Task: estimate the r²SCAN result for TaRuSn2Zr12O32 [I-42m].
Answer: formation energy per atom -3.23 eV atom⁻¹

Task: estimate the r2SCAN+rVV10 result for W13Mo3S31 [R3m].
Answer: total magnetic moment per atom 0.00 Bohr magnetons per atom

Q: What does r²SCAN give for interstitial Cu in Li3In17N18 [Cm] (remark: may include the filling of a band)?
A: The interstitial copper binding energy is -1.19 eV.

Q: What does r²SCAN give for Pt8Ni13Si2B6 [Fm-3m]?
A: The bulk modulus K is 251 GPa.

Q: What does r²SCAN give for PaSmO4 [Fd-3m]?
A: The V/N is 13.4 Å3/atom.

Q: What does r²SCAN give for Ru2ThGe2 [I4/mmm]?
A: The V/N is 18.2 Å3/atom.

Q: What does r2SCAN+rVV10 give for trigonal Te?
A: The calculated bandgap energy is 0.31 eV.
In the lab, it shows a band gap of 0.33 eV (0 K).

Q: What does r²SCAN give for Zr2RhTe6 [P-3m1]?
A: The total magnetic moment per atom is 0.00 Bohr magnetons per atom.